Relaxed structures from a DFT study of a Si vacancy near the interface of HfO2 on Si(001)

They can include metastable forms and reference structures, such as a clean host or a free molecule. Learned potentials proposed many of the starting structures, and made any amorphous part.

A periodic cell (H4Hf39O90Si103, charge +1, net moment 1 μB), relaxed in HSE06:
236
Lattice="10.8885 0 0 0 10.8885 0 -0.3885 -0.5417 31.6355" pbc="T T T"
O 1.365 9.381 0.205
O 1.298 4.17 0.315
Si 0.188 10.501 0.408
Si 2.477 3.057 0.587
Si 7.376 9.117 0.638
Si 0.052 5.178 0.662
Si 2.45 8.264 0.708
Si 5.607 10.777 0.711
Si 7.625 3.04 0.768
Si 6.17 4.937 0.862
Si 1.275 1.319 1.727
Si 9.371 9.557 1.844
Si 4.119 4.148 1.898
Si 3.987 9.559 1.905
Si 9.423 3.957 1.952
O 6.922 5.902 2.007
Si 1.201 6.764 1.968
Si 6.679 1.397 2.106
Si 2.564 0.012 3.217
Si 10.824 2.6 3.22
Si 7.963 5.31 3.191
Si 2.683 5.46 3.248
Si 10.661 8.12 3.232
Si 8.152 0.056 3.315
Si 5.339 8.294 3.288
Si 5.234 2.704 3.375
Si 1.273 4.053 4.541
Si 9.278 6.767 4.545
Si 4.019 6.82 4.598
Si 1.184 9.507 4.551
Si 6.751 9.572 4.621
Si 3.881 1.323 4.66
Si 9.479 1.363 4.686
Si 6.657 4.035 4.675
Si 10.726 5.407 5.86
Si 2.578 8.159 5.911
Si 5.303 -0.016 5.965
Si 10.776 -0.049 6
Si 2.557 2.714 5.988
Si 8.05 2.692 5.996
Si 5.316 5.437 5.992
Si 8.022 8.147 5.97
Si 1.217 1.342 7.337
Si 6.667 1.331 7.338
Si 3.934 4.069 7.335
Si 9.41 4.077 7.298
Si 1.202 6.769 7.259
Si 6.665 6.807 7.331
Si 3.935 9.499 7.292
Si 9.386 9.49 7.338
Si 2.591 -0.022 8.648
Si 8.047 5.438 8.639
Si 8.011 -0.044 8.695
Si 5.301 2.699 8.684
Si 10.738 2.707 8.667
Si 2.55 5.422 8.671
Si 5.274 8.142 8.665
Si 10.749 8.121 8.666
Si 3.917 1.326 10.028
Si 9.378 1.351 10.017
Si 1.199 4.048 10.046
Si 6.685 4.091 9.99
Si 3.932 6.778 10.03
Si 9.385 6.761 10.038
Si 1.234 9.502 9.993
Si 6.616 9.49 10.042
Si -0.118 -0.009 11.334
Si 8.032 2.747 11.35
Si 5.243 -0.036 11.395
Si 2.557 2.675 11.397
Si 5.308 5.4 11.368
Si 10.737 5.407 11.414
Si 7.96 8.085 11.364
Si 2.573 8.15 11.369
Si 6.591 1.432 12.628
Si 9.362 9.497 12.579
Si 3.947 4.034 12.718
Si 1.251 6.771 12.727
Si 1.202 1.321 12.788
Si 9.375 4.056 12.794
Si 6.627 6.727 12.798
Si 3.888 9.484 12.791
Si 7.991 0.041 13.797
Si 10.69 8.147 13.946
Si 5.273 2.697 14.125
Si 2.653 5.408 14.086
Si 5.22 8.076 14.134
Si 2.542 -0.034 14.187
Si -0.119 2.718 14.161
Si 7.994 5.364 14.193
Si 6.677 9.594 15.134
Si 9.24 1.315 15.284
Si 9.462 6.767 15.391
Si 1.115 9.413 15.417
Si 1.313 4.09 15.501
Si 3.96 1.307 15.55
Si 6.593 4.02 15.594
Si 3.921 6.714 15.626
Si 8.1 8.338 16.412
Si 10.311 10.588 16.537
Si 1.974 7.604 16.632
Si 5.546 -0.014 16.729
Si 0.325 5.859 16.69
Si 7.678 2.285 16.76
Si 2.908 2.964 16.878
Si 5.141 5.197 17.09
O 9.162 9.48 17.182
O 6.633 1.103 17.302
O 6.96 7.658 17.308
O 4.029 4.011 17.57
O 4.986 9.906 17.948
O 10.558 0.42 18
H 8.375 2.821 17.953
H 2.154 8.031 18.037
O -0.045 5.406 18.195
O 2.348 2.331 18.282
O 5.731 5.752 18.515
Hf 5.96 7.996 19.012
Hf 9.191 10.227 19.28
Hf 0.962 1.385 19.423
O 7.698 8.965 19.394
O 3.886 7.894 19.541
O 1.646 10.293 19.505
Hf 3.65 9.991 19.674
O 10.539 2.823 19.766
O 8.55 6.136 19.832
O 8.048 0.882 19.887
O 4.275 1.061 19.949
Hf 10.083 4.841 19.929
O 5.928 3.002 20.03
Hf 3.889 3.175 20.137
O 10.088 8.742 20.266
O 2.442 4.563 20.449
Hf 6.801 4.956 20.426
O 8.469 3.762 20.619
O 5.461 9.734 20.599
O 6.499 7.129 20.738
O 10.458 0.37 20.756
Hf 6.202 0.926 20.758
O 2.04 1.971 21.037
O 4.775 5.064 21.006
Hf 3.278 6.61 21.08
Hf 8.374 7.834 21.153
Hf 9.18 2.005 21.353
Hf 0.811 9.562 21.436
O 0.309 5.245 21.517
O 1.465 7.629 21.535
O 2.893 10.062 21.6
O 7.609 9.843 21.873
O 7.291 1.935 22.185
O 3.972 2.909 22.189
Hf 1.639 3.793 22.256
O 4.382 7.645 22.275
O 9.099 6.312 22.4
O -0.252 2.804 22.548
O 6.854 4.912 22.48
O 5.218 0.486 22.613
Hf 3.184 0.87 22.666
Hf 5.685 9.061 22.686
O 10.127 8.694 22.806
O 2.975 5.468 22.878
Hf 0.117 6.731 22.963
Hf 4.946 4.55 23.147
O 7.387 7.925 23.244
O 0.997 -0.295 23.261
O 9.186 0.748 23.416
O 2.017 2.218 23.65
Hf 8.587 9.727 23.695
O 0.83 5.028 24.048
Hf 7.806 5.975 24.007
Hf 0.181 1.47 24.071
Hf 6.756 1.472 24.09
O 1.585 7.714 24.302
O 3.285 -0.285 24.413
O 5.807 3.19 24.383
O 6.624 10.333 24.378
O 5.717 5.926 24.516
O 4.956 8.503 24.702
O 9.893 6.61 24.819
O 3.586 4.263 24.947
Hf 2.555 6.008 24.92
O 8.493 4.379 25.24
Hf 1.607 9.585 25.163
O 0.25 2.845 25.543
O 5.147 1.255 25.593
O 8.787 9.577 25.695
O 0.745 0.411 25.773
O 7.933 1.507 25.78
Hf 10.475 4.772 25.761
Hf 4.788 10.204 25.781
O 7.625 6.996 25.852
Hf 5.649 7.183 26.087
Hf 4.377 2.998 26.166
O 1.389 5.623 26.535
O 3.644 6.746 26.509
Hf 9.398 7.744 26.541
O 0.3 8.739 26.652
O 3.046 9.44 26.672
Hf 7.765 3.272 26.926
O 5.832 4.045 27.009
O 6.132 9.125 26.999
Hf 8.016 -0.127 27.304
Hf 0.484 1.8 27.349
O 2.649 2.693 27.359
O 9.767 3.341 27.372
O 9.9 5.958 27.51
O 9.833 0.462 27.841
O 4.471 0.322 28.008
O 7.163 1.68 28.089
Hf 2.317 6.56 28.132
O 6.087 6.663 28.155
O 8.916 8.839 28.208
O 1.408 0.177 28.517
Hf 3.053 9.889 28.596
Hf -0.105 9.668 28.674
O 7.818 4.325 28.764
O 3.7 5.256 28.84
O 1.605 8.377 28.899
Hf 10.122 4.577 29.02
O 0.577 2.923 29.063
Hf 5.83 4.816 29.061
Hf 6.265 8.467 29.058
O 6.978 10.369 29.107
O 4.847 2.964 29.249
Hf 2.571 3.526 29.206
O 1.217 5.279 29.192
Hf 5.674 1.112 29.34
O 4.349 8.557 29.332
O 10.222 10.198 30.525
O 2.724 2.271 30.761
O 7.03 7.876 30.849
O 4.896 0.058 30.912
O 9.823 5.059 30.922
H 7.454 2.033 30.977
O 5.744 5.097 31.049
H 2.699 7.064 31.172

A periodic cell (H4Hf39O90Si103), relaxed in HSE06:
236
Lattice="10.8885 0 0 0 10.8885 0 -0.3885 -0.5417 31.6355" pbc="T T T"
O 1.38 9.263 0.177
Si 5.412 10.496 0.229
O 1.23 4.075 0.308
Si 0.194 10.366 0.311
Si 2.481 3.039 0.53
Si 0.02 5.116 0.685
Si 2.42 8.129 0.727
Si 7.532 3.127 0.791
Si 6.112 5.112 0.808
O 9.716 9.6 0.794
Si 1.272 1.193 1.672
Si 6.565 1.179 1.725
Si 4.03 9.385 1.845
Si 4.115 4.114 1.902
Si 9.381 3.935 1.99
Si 1.178 6.651 2.018
Si 7.135 6.958 2.038
Si 8.942 8.879 2.057
Si 2.615 10.779 3.149
Si 5.266 2.53 3.207
Si 10.785 2.473 3.164
Si 5.394 8.034 3.232
Si 7.908 10.697 3.175
Si 2.645 5.331 3.284
Si 8.13 5.337 3.414
Si 10.67 7.945 3.367
Si 9.376 1.144 4.511
Si 1.243 3.9 4.548
Si 1.216 9.414 4.539
Si 3.914 1.222 4.602
Si 6.661 3.903 4.574
Si 3.99 6.701 4.604
Si 6.619 9.428 4.655
Si 9.442 6.625 4.819
Si 8.048 2.544 5.902
Si 5.315 5.292 5.944
Si 2.585 8.056 5.92
Si 10.736 10.738 5.925
Si 2.576 2.587 5.956
Si -0.051 5.238 6.021
Si 8.014 8.065 5.997
Si 5.272 10.778 5.989
Si 1.191 1.233 7.287
Si 6.675 1.236 7.316
Si 9.396 3.906 7.294
Si 3.941 3.956 7.32
Si 1.271 6.673 7.331
Si 6.656 6.679 7.306
Si 3.914 9.404 7.311
Si 9.391 9.407 7.338
Si 2.558 -0.116 8.637
Si 8.047 5.319 8.617
Si 8.025 -0.121 8.693
Si 5.315 2.602 8.672
Si 10.745 2.587 8.67
Si 2.61 5.324 8.708
Si 5.281 8.037 8.653
Si 10.756 8.031 8.669
Si 3.91 1.237 10.004
Si 9.389 1.258 10.036
Si 1.206 3.958 10.038
Si 6.685 4.001 9.99
Si 9.384 6.662 10.015
Si 1.229 9.417 10.006
Si 6.625 9.4 10.023
Si 3.966 6.694 10.058
Si -0.109 -0.092 11.355
Si 5.249 -0.116 11.376
Si 2.571 2.595 11.391
Si 8.046 2.674 11.352
Si -0.14 5.331 11.404
Si 5.337 5.323 11.389
Si 7.974 8.001 11.351
Si 2.587 8.077 11.373
Si 6.595 1.359 12.619
Si 9.366 9.415 12.584
Si 3.953 3.963 12.717
Si 1.255 6.706 12.724
Si 1.218 1.254 12.792
Si 9.386 3.993 12.795
Si 6.651 6.662 12.807
Si 3.902 9.419 12.791
Si 7.999 -0.025 13.793
Si 10.706 8.089 13.957
Si 5.291 2.64 14.122
Si 2.661 5.351 14.078
Si 5.244 8.023 14.134
Si 2.564 -0.091 14.194
Si -0.102 2.663 14.158
Si 8.019 5.313 14.203
Si 6.69 9.544 15.149
Si 9.253 1.26 15.271
Si 9.475 6.725 15.408
Si 1.129 9.37 15.428
Si 1.319 4.05 15.5
Si 3.975 1.267 15.553
Si 6.604 3.98 15.596
Si 3.933 6.665 15.612
Si 8.128 8.312 16.437
Si 1.997 7.56 16.634
Si 10.333 10.562 16.555
Si 5.565 -0.041 16.732
Si 7.704 2.249 16.748
Si 0.342 5.825 16.7
Si 2.921 2.936 16.868
Si 5.15 5.172 17.095
O 9.189 9.455 17.203
O 6.662 1.069 17.298
O 6.993 7.641 17.343
O 4.037 3.987 17.558
H 8.416 2.784 17.933
O 10.572 0.421 18.005
H 2.2 7.974 18.039
O 5.005 9.895 17.961
O -0.033 5.408 18.212
O 2.325 2.316 18.252
O 5.719 5.75 18.517
Hf 5.96 8.027 19.018
Hf 9.199 10.264 19.3
Hf 0.969 1.43 19.441
O 7.69 9.017 19.407
O 1.659 10.334 19.529
O 3.897 7.938 19.57
Hf 3.667 10.046 19.703
O 10.546 2.868 19.769
O 8.063 0.931 19.894
O 4.311 1.111 19.93
O 8.568 6.184 19.862
Hf 10.099 4.89 19.964
O 5.951 3.053 20.054
Hf 3.919 3.223 20.2
O 10.079 8.793 20.316
O 2.468 4.62 20.475
Hf 6.813 4.994 20.453
O 8.486 3.812 20.647
O 5.47 9.782 20.627
O 6.499 7.156 20.729
O 10.467 0.419 20.762
Hf 6.222 0.954 20.781
O 2.071 2.036 21.039
O 4.798 5.114 21.053
Hf 3.317 6.677 21.133
Hf 8.353 7.888 21.171
Hf 9.189 2.049 21.373
O 0.328 5.336 21.539
Hf 0.835 9.635 21.464
O 1.497 7.703 21.567
O 2.923 10.125 21.618
O 7.603 9.937 21.891
O 7.295 1.985 22.202
O 4.012 2.956 22.232
Hf 1.652 3.879 22.275
O 4.407 7.728 22.32
O 9.123 6.415 22.43
O -0.238 2.89 22.53
O 6.884 4.985 22.507
O 5.214 0.54 22.631
Hf 3.168 0.934 22.711
Hf 5.68 9.175 22.75
O 3.013 5.514 22.924
O 10.182 8.808 22.87
Hf 0.146 6.833 22.997
O 1.057 -0.159 23.236
Hf 4.982 4.614 23.214
O 7.399 8.018 23.248
O 9.225 0.82 23.389
O 2.023 2.327 23.66
Hf 8.598 9.818 23.711
Hf 7.822 6.065 24.027
Hf 0.188 1.57 24.07
Hf 6.737 1.555 24.109
O 0.858 5.133 24.068
O 1.631 7.804 24.326
O 3.29 -0.213 24.436
O 5.893 3.304 24.436
O 6.641 10.424 24.408
O 5.73 6.059 24.515
O 9.918 6.734 24.848
O 4.974 8.619 24.762
Hf 2.6 6.09 24.962
O 3.646 4.341 25.057
O 8.55 4.496 25.24
Hf 1.609 9.669 25.21
O 0.239 2.963 25.515
O 5.102 1.377 25.594
O 8.774 9.676 25.711
O 0.711 0.507 25.765
O 7.961 1.603 25.762
Hf 10.533 4.914 25.787
O 7.638 7.086 25.87
Hf 4.724 10.322 25.869
Hf 5.677 7.313 26.115
Hf 4.431 3.105 26.332
O 3.702 6.861 26.511
O 1.429 5.786 26.572
Hf 9.388 7.843 26.58
O 0.289 8.834 26.649
O 2.983 9.589 26.731
Hf 7.835 3.373 26.883
O 5.969 4.283 26.91
O 6.107 9.23 27.062
Hf 8.003 -0.047 27.311
Hf 0.501 1.94 27.321
O 2.561 2.811 27.311
O 9.822 3.496 27.367
O 9.906 6.09 27.54
O 9.794 0.632 27.825
O 4.473 0.366 27.926
O 7.064 1.776 28.017
Hf 2.451 6.799 28.186
O 8.916 9.004 28.213
O 6.253 6.819 28.304
O 1.423 0.342 28.457
Hf -0.092 9.829 28.603
O 4.76 3.02 28.807
O 7.862 4.376 28.756
O 3.753 5.366 28.765
Hf 3.027 10.053 28.768
Hf 5.893 4.915 28.93
Hf 10.186 4.709 29.039
O 4.105 8.333 28.956
O 1.553 8.575 28.952
O 6.898 -0.387 29.132
O 0.591 3.062 29.07
Hf 2.564 3.687 29.147
O 1.274 5.453 29.194
Hf 6.055 8.617 29.155
Hf 5.612 1.21 29.263
O 4.349 -0.145 30.519
O 10.398 10.327 30.463
O 2.815 2.438 30.709
H 7.35 2.338 30.929
O 5.603 4.956 30.877
O 9.827 5.083 30.953
H 2.641 6.878 31.2
O 5.959 8.811 31.176

A periodic cell (H4Hf39O90Si103), relaxed in HSE06:
236
Lattice="10.8885 0 0 0 10.8885 0 -0.3885 -0.5417 31.6355" pbc="T T T"
O 1.313 9.204 0.225
Si 5.405 10.506 0.223
O 1.245 4.076 0.307
Si 2.474 3.014 0.519
Si 0.069 10.242 0.454
Si 7.553 3.112 0.745
Si 0.034 5.117 0.691
Si 2.428 8.114 0.715
Si 6.081 5.042 0.767
O 8.22 7.898 1.374
Si 1.26 1.173 1.673
Si 6.605 1.177 1.7
Si 4.031 9.395 1.824
Si 4.126 4.062 1.894
Si 9.276 9.113 1.872
Si 9.395 3.924 1.973
Si 1.229 6.63 2.022
Si 7.077 6.842 2.013
Si 8.052 10.746 3.085
Si 2.649 10.797 3.143
Si 5.317 2.52 3.199
Si 10.825 2.496 3.16
Si 5.42 8.053 3.19
Si 2.7 5.322 3.277
Si 10.775 8.022 3.328
Si 8.169 5.323 3.408
Si 9.428 1.179 4.512
Si 1.287 3.914 4.541
Si 3.962 1.226 4.592
Si 6.697 3.903 4.574
Si 4.042 6.709 4.588
Si 1.297 9.436 4.555
Si 6.725 9.447 4.554
Si 9.496 6.679 4.744
Si 2.617 2.592 5.945
Si 8.09 2.558 5.905
Si 5.356 5.301 5.936
Si 2.65 8.062 5.921
Si 5.354 10.771 5.929
Si 10.782 10.752 5.916
Si -0.017 5.278 5.979
Si 8.062 8.081 5.954
Si 1.234 1.243 7.28
Si 6.714 1.237 7.299
Si 9.441 3.938 7.271
Si 3.976 3.965 7.309
Si 1.31 6.686 7.315
Si 6.705 6.697 7.281
Si 3.992 9.415 7.286
Si 9.429 9.417 7.317
Si 2.612 -0.112 8.614
Si 8.086 5.335 8.602
Si 5.331 8.044 8.643
Si 8.062 -0.116 8.679
Si -0.105 2.606 8.652
Si 5.349 2.604 8.655
Si 2.641 5.33 8.696
Si -0.097 8.042 8.653
Si 3.944 1.244 9.995
Si 9.423 1.272 10.017
Si 1.24 3.967 10.031
Si 6.719 4.009 9.972
Si 4 6.703 10.042
Si 9.419 6.674 10.006
Si 1.269 9.427 9.986
Si 6.665 9.408 10.019
Si -0.076 -0.084 11.336
Si 8.073 2.679 11.34
Si 8.007 8.007 11.346
Si 5.279 -0.111 11.368
Si 2.6 2.598 11.383
Si -0.112 5.337 11.397
Si 5.365 5.325 11.375
Si 2.617 8.081 11.36
Si 6.622 1.365 12.613
Si 9.397 9.425 12.574
Si 3.979 3.967 12.71
Si 1.282 6.713 12.716
Si 1.243 1.258 12.784
Si 9.409 3.998 12.787
Si 6.676 6.665 12.797
Si 3.926 9.424 12.783
Si 8.021 -0.025 13.788
Si -0.16 8.095 13.952
Si 5.311 2.641 14.12
Si 2.68 5.352 14.072
Si 5.263 8.022 14.125
Si 2.583 -0.09 14.19
Si -0.083 2.664 14.151
Si 8.037 5.313 14.198
Si 6.703 9.547 15.145
Si 9.27 1.262 15.268
Si 9.489 6.731 15.401
Si 1.144 9.374 15.429
Si 1.332 4.053 15.496
Si 3.988 1.27 15.553
Si 6.619 3.982 15.596
Si 3.948 6.666 15.606
Si 8.134 8.311 16.435
Si 2.011 7.56 16.63
Si 10.341 10.56 16.558
Si 5.573 -0.043 16.734
Si 7.716 2.247 16.745
Si 0.35 5.826 16.699
Si 2.925 2.935 16.871
Si 5.156 5.171 17.094
O 9.194 9.454 17.204
O 6.676 1.064 17.294
O 7 7.64 17.343
O 4.042 3.987 17.555
H 8.426 2.778 17.932
O 10.568 0.421 18.009
H 2.219 7.974 18.034
O 5.008 9.895 17.966
O -0.036 5.407 18.209
O 2.322 2.318 18.255
O 5.718 5.752 18.519
Hf 5.956 8.02 19.015
Hf 9.19 10.265 19.302
Hf 0.963 1.429 19.445
O 7.679 9.017 19.411
O 1.65 10.333 19.538
O 3.89 7.934 19.577
Hf 3.658 10.041 19.712
O 10.538 2.866 19.776
O 8.048 0.927 19.901
O 4.3 1.107 19.936
O 8.56 6.183 19.869
Hf 10.089 4.888 19.961
O 5.937 3.051 20.066
Hf 3.906 3.218 20.214
O 10.067 8.793 20.319
O 2.451 4.614 20.485
Hf 6.801 4.992 20.463
O 5.455 9.781 20.64
O 8.475 3.81 20.65
O 6.489 7.154 20.732
O 10.455 0.419 20.764
Hf 6.209 0.946 20.791
O 2.055 2.029 21.051
O 4.782 5.111 21.061
Hf 3.303 6.674 21.141
Hf 8.341 7.889 21.177
Hf 9.175 2.046 21.378
O 0.308 5.332 21.544
Hf 0.818 9.633 21.475
O 1.481 7.7 21.581
O 2.906 10.124 21.629
O 7.586 9.936 21.897
O 7.279 1.979 22.209
O 3.991 2.95 22.245
Hf 1.631 3.875 22.283
O 4.392 7.723 22.326
O 9.101 6.41 22.439
O -0.258 2.886 22.542
O 6.865 4.979 22.517
O 5.19 0.535 22.648
Hf 3.144 0.928 22.728
Hf 5.664 9.172 22.758
O 2.993 5.508 22.935
O 10.158 8.8 22.87
Hf 0.123 6.827 23.006
O 1.026 -0.163 23.249
Hf 4.963 4.606 23.226
O 7.379 8.015 23.254
O 9.205 0.818 23.396
O 1.999 2.324 23.674
Hf 8.579 9.816 23.72
Hf 7.801 6.064 24.035
Hf 6.715 1.546 24.114
Hf 0.164 1.568 24.085
O 0.833 5.125 24.076
O 1.593 7.801 24.349
O 5.873 3.294 24.441
O 6.629 10.417 24.413
O 3.238 -0.211 24.463
O 5.702 6.059 24.518
O 4.938 8.63 24.765
O 9.892 6.727 24.858
Hf 2.575 6.083 24.972
O 3.621 4.335 25.08
O 8.526 4.49 25.245
Hf 1.558 9.659 25.243
O 0.21 2.951 25.538
O 5.078 1.368 25.606
O 8.764 9.672 25.72
O 0.657 0.495 25.792
O 7.944 1.592 25.769
Hf 10.508 4.903 25.796
O 7.608 7.088 25.872
Hf 4.672 10.322 25.885
Hf 5.646 7.316 26.111
Hf 4.393 3.088 26.357
O 3.668 6.873 26.514
O 1.401 5.779 26.578
Hf 9.359 7.836 26.593
O 0.253 8.828 26.709
O 2.929 9.593 26.759
Hf 7.799 3.367 26.881
O 5.938 4.281 26.899
O 6.073 9.238 27.059
Hf 7.961 -0.053 27.311
O 2.504 2.78 27.324
Hf 0.445 1.914 27.352
O 9.783 3.473 27.382
O 9.875 6.074 27.543
O 4.413 0.365 27.936
O 9.744 0.598 27.888
O 7.016 1.776 28.01
Hf 2.41 6.798 28.192
O 8.845 8.974 28.225
O 6.208 6.819 28.287
O 1.334 0.313 28.555
Hf -0.172 9.788 28.702
O 4.713 3.018 28.761
O 7.827 4.379 28.754
O 3.71 5.361 28.754
Hf 2.974 10.047 28.795
Hf 5.855 4.918 28.906
Hf 10.146 4.699 29.047
O 4.068 8.339 28.962
O 1.507 8.562 29
O 6.851 -0.377 29.129
O 0.548 3.05 29.092
Hf 2.521 3.682 29.145
Hf 6.025 8.619 29.144
O 1.235 5.444 29.191
Hf 5.563 1.212 29.261
O 4.316 -0.132 30.529
O 10.156 10.098 30.584
O 2.808 2.426 30.696
O 5.552 4.92 30.847
H 7.407 2.318 30.893
O 9.83 5.086 30.964
H 2.648 6.913 31.159
O 5.932 8.82 31.153

A periodic cell (H4Hf39O90Si103, charge -1, net moment 1 μB), relaxed in HSE06:
236
Lattice="10.8885 0 0 0 10.8885 0 -0.3885 -0.5417 31.6355" pbc="T T T"
Si 5.252 10.374 0.063
O 1.394 9.375 0.237
O 1.347 4.213 0.269
O 6.148 0.833 0.404
Si 0.111 10.373 0.512
Si 2.518 3.09 0.583
Si 0.126 5.238 0.689
Si 7.722 3.382 0.841
Si 6.132 5.196 0.828
Si 2.475 8.26 0.751
Si 1.286 1.305 1.689
Si 6.825 1.485 1.819
Si 9.272 9.199 1.766
Si 4.178 4.178 1.886
Si 7.178 7.047 1.898
Si 4.078 9.499 1.902
Si 1.267 6.771 2.022
Si 9.525 4.129 2.065
Si 8.139 10.823 3.079
Si 2.668 0.035 3.162
Si -0.018 2.608 3.208
Si 5.356 2.672 3.246
Si 5.506 8.122 3.187
Si 2.74 5.439 3.268
Si 10.751 8.154 3.281
Si 8.179 5.525 3.379
Si 9.452 1.284 4.532
Si 1.302 9.527 4.538
Si 6.766 9.557 4.545
Si 3.995 1.344 4.606
Si 1.337 4.032 4.557
Si 6.763 4.057 4.58
Si 4.081 6.826 4.583
Si 9.522 6.813 4.744
Si 5.385 -0.02 5.924
Si 10.809 -0.039 5.92
Si 8.114 2.669 5.911
Si 5.388 5.416 5.939
Si 2.665 8.162 5.908
Si 2.651 2.7 5.963
Si 0 5.39 5.971
Si 8.09 8.198 5.962
Si 1.26 1.339 7.283
Si 6.737 1.336 7.298
Si 9.469 4.039 7.273
Si 4.014 4.068 7.316
Si 1.331 6.783 7.312
Si 6.734 6.804 7.285
Si 4.012 9.509 7.275
Si 9.454 9.519 7.328
Si 2.63 -0.027 8.611
Si 8.102 5.424 8.603
Si 5.344 8.134 8.641
Si 8.076 -0.025 8.682
Si -0.089 2.693 8.651
Si 5.368 2.69 8.661
Si 2.656 5.419 8.693
Si -0.082 8.127 8.656
Si 3.959 1.323 9.995
Si 9.437 1.355 10.018
Si 1.257 4.047 10.03
Si 6.738 4.09 9.973
Si 4.016 6.784 10.041
Si 9.434 6.754 10.009
Si 1.286 9.506 9.984
Si 6.678 9.49 10.018
Si -0.071 -0.014 11.333
Si 8.079 2.748 11.341
Si 8.011 8.076 11.347
Si 5.284 -0.043 11.368
Si 2.605 2.667 11.383
Si -0.106 5.403 11.396
Si 5.371 5.394 11.373
Si 2.622 8.149 11.359
Si 6.627 1.428 12.611
Si 9.403 9.49 12.573
Si 3.987 4.03 12.709
Si 1.288 6.772 12.714
Si 1.245 1.321 12.783
Si 9.415 4.058 12.787
Si 6.68 6.726 12.797
Si 3.929 9.485 12.781
Si 8.017 0.029 13.787
Si -0.165 8.142 13.946
Si 5.305 2.688 14.118
Si 2.679 5.402 14.074
Si 5.256 8.071 14.123
Si 2.575 -0.04 14.184
Si -0.09 2.713 14.154
Si 8.033 5.359 14.195
Si 6.698 9.591 15.137
Si 9.263 1.306 15.275
Si 9.488 6.77 15.395
Si 1.139 9.415 15.422
Si 3.982 1.307 15.548
Si 1.33 4.094 15.495
Si 6.616 4.018 15.593
Si 3.945 6.711 15.609
Si 8.113 8.332 16.421
Si 10.323 10.583 16.547
Si 2.003 7.602 16.627
Si 5.556 -0.02 16.731
Si 0.346 5.862 16.699
Si 7.698 2.276 16.752
Si 2.912 2.959 16.872
Si 5.146 5.193 17.085
O 9.178 9.47 17.192
O 6.652 1.095 17.293
O 6.975 7.657 17.32
O 4.03 4.013 17.548
H 8.398 2.806 17.947
O 4.988 9.901 17.948
O 10.551 0.424 18.006
H 2.199 8.025 18.03
O -0.042 5.424 18.204
O 2.319 2.33 18.259
O 5.718 5.758 18.512
Hf 5.944 8.005 19.015
Hf 9.182 10.232 19.294
Hf 0.952 1.404 19.432
O 7.678 8.981 19.405
O 1.627 10.303 19.516
O 3.871 7.897 19.563
Hf 3.633 10.002 19.692
O 10.526 2.842 19.755
O 8.027 0.884 19.878
O 4.268 1.071 19.922
Hf 10.071 4.863 19.941
O 8.54 6.153 19.857
O 5.912 3.015 20.043
Hf 3.879 3.184 20.195
O 10.056 8.757 20.316
Hf 6.78 4.965 20.445
O 2.421 4.573 20.472
O 8.454 3.775 20.614
O 5.443 9.742 20.608
O 6.473 7.131 20.729
O 10.437 0.39 20.753
Hf 6.182 0.916 20.765
O 2.028 1.989 21.041
O 4.756 5.068 21.034
Hf 3.275 6.624 21.13
Hf 8.328 7.854 21.185
Hf 9.151 2.017 21.35
O 0.279 5.284 21.533
Hf 0.796 9.586 21.462
O 1.455 7.652 21.571
O 2.884 10.082 21.607
O 7.575 9.872 21.898
O 7.27 1.93 22.175
O 3.967 2.9 22.221
Hf 1.6 3.821 22.273
O 4.365 7.673 22.303
O 9.077 6.361 22.433
O 10.593 2.829 22.532
O 6.846 4.952 22.482
O 5.179 0.493 22.615
Hf 3.131 0.885 22.711
Hf 5.644 9.115 22.74
O 2.969 5.438 22.925
O 10.128 8.745 22.876
Hf 0.097 6.767 23.009
O 0.985 -0.223 23.229
Hf 4.957 4.535 23.209
O 7.353 7.957 23.256
O 9.144 0.769 23.437
O 1.966 2.268 23.655
Hf 8.544 9.75 23.74
Hf 7.78 5.996 24.038
Hf 0.133 1.507 24.078
Hf 6.72 1.49 24.093
O 0.79 5.043 24.061
O 1.573 7.706 24.331
O 3.211 -0.264 24.418
O 5.931 3.245 24.35
O 6.572 10.354 24.398
O 5.678 5.985 24.5
O 4.901 8.561 24.727
O 9.853 6.647 24.853
Hf 2.54 5.971 24.961
O 3.612 4.225 25.083
Hf 1.51 9.58 25.206
O 8.476 4.414 25.263
O 0.174 2.879 25.536
O 5.027 1.341 25.556
O 8.684 9.599 25.738
O 0.626 0.431 25.773
O 7.872 1.497 25.812
Hf 10.456 4.822 25.802
Hf 4.651 10.272 25.831
O 7.572 7.025 25.863
Hf 5.6 7.245 26.081
Hf 4.306 2.983 26.419
O 3.634 6.762 26.48
O 1.359 5.682 26.564
Hf 9.332 7.77 26.597
O 0.204 8.764 26.631
O 2.903 9.5 26.671
Hf 7.746 3.267 26.913
O 5.885 4.141 26.911
O 6.009 9.153 27.031
Hf 7.897 -0.141 27.348
Hf 0.388 1.833 27.358
O 2.444 2.697 27.364
O 9.742 3.397 27.382
O 9.839 6 27.545
O 4.362 0.301 27.884
O 9.687 0.524 27.896
O 6.961 1.671 28.081
Hf 2.376 6.694 28.173
O 6.15 6.701 28.242
O 8.822 8.896 28.243
O 1.28 0.229 28.513
O 3.664 5.24 28.736
Hf 2.891 9.928 28.697
O 4.675 2.909 28.817
O 7.787 4.294 28.765
O 3.958 8.172 28.838
Hf -0.239 9.734 28.763
Hf 5.8 4.81 28.936
O 1.409 8.462 28.944
O 0.485 2.96 29.114
Hf 10.1 4.63 29.063
Hf 5.904 8.48 29.095
O 6.753 10.367 29.129
Hf 2.455 3.593 29.201
O 1.197 5.358 29.19
Hf 5.476 1.071 29.305
O 4.083 -0.397 30.36
O 10.169 10.168 30.617
O 2.813 2.362 30.745
O 5.554 4.942 30.864
H 7.568 2.444 31.033
O 9.844 5.114 30.963
O 5.741 8.619 31.087
H 2.704 7.066 31.193
